| formula | symmetry | functional | remark | result |
|---|---|---|---|---|
| BiPd$_2$Se$_3$ (bismuth palladium selenide) | P$\bar{3}$m1, No. 164 | r²SCAN | metallic, and in good metals electrons carry most of the heat | bulk modulus divided by modulus of rigidity 2.93; P-wave velocity V$_P$ 3.20 km/s; transverse acoustic velocity 1.55 km/s; average speed of sound 1.74 km/s; θ$_{Debye}$ 184 K; minimum lattice thermal conductivity κ$_{min}$ 0.44 W/m·K |
| C$_{12}$H$_9$MnO$_3$S | P2$_1$/m, No. 11 | r2SCAN+rVV10 | - | CBM effective mass 2.70 m0 |
| CaPt$_5$Ge$_2$ (calcium platinum germanide) | Immm, No. 71 | r²SCAN | - | average Ca Bader charge 1.47 e; average Pt Bader charge -0.54 e; average Ge Bader charge 0.60 e |
| FeCoZnGe (iron cobalt zinc germanide) | I$\bar{4}$m2, No. 119 | r²SCAN | - | imaginary part of the interband dielectric function at 3 eV 14; imaginary part of the interband dielectric function at 5 eV 12 |